Computed values

WMo (Cmmm), +0.75% biaxial strain in the (010) plane | EAM (force field) | wavenumber of the lowest-lying optical phonon at the Brillouin zone centre (negative if imaginary): 145.0 1/cm
GaScBN3 (Amm2) | HSE | calculated E$_{g}$ (direct): 2.303 eV
ZrGe2SiO8 (Immm) | AM05 (remark: doubtful: it includes the strain energy of another functional's geometry) | relative energy vs. Cmm2 ordering: 9.939 meV atom⁻¹
ordered In$_{0.25}$Ga$_{0.75}$N (P-4m2) | PET-MAD-S 1.6 (machine-learned potential) | formation energy from the elements: -0.5 eV per atom
LiLaVAs2 (Pmmm), +3.6% biaxial strain in the (100) plane | PET-OMat-S (machine-learned potential) | cell volume per atom: 21 A^3/atom
RuO2 (P42/mnm), +2.4% biaxial strain in the (001) plane, other dimensions held | GGA-PBEsol | mean nearest-neighbour (NN) spacing: 1.976 Å | shortest O–neighbor distance in the first coordination shell: 1.976 Å | longest O–X distance (X = first-shell neighbor): 1.995 Å
As$_{3}$N$_{5}$ (Imm2), +1.2% biaxial strain in the (100) plane | PBE0@PBE | calculated E$_{g}$ (direct): 3.627 eV
Al3AsBi2 (P3m1), on the lattice of Al3AsSb2 | PET-OMat-S (machine-learned potential) (remark: without LO-TO splitting) | ω$_{max}$(Γ): 363 1/cm
S$_{5}$SeSn$_{2}$Zr (P3m1) | GLLB-SC | directionally averaged hole effective mass (harmonic mean): 0.623 m_0
cubic perovskite AlBiO$_{3}$ (Pm-3m) | HSE | calculated band-gap energy: 2.8 eV
ordered Ge$_{0.625}$Si$_{0.375}$ (Pmm2), -1.5% uniaxial strain along [100] | GGA-PBEsol | calculated E$_{g}$ (direct): 0.407 eV
WO$_{3}$ (tungsten trioxide) (Cmcm), +3.6% uniaxial strain along [001] | PBE0@PBE | calculated band-gap energy: 3.2 eV [expt.: unstrained WO3 (phase not stated): band gap = 2.8 eV (indirect, approximate)]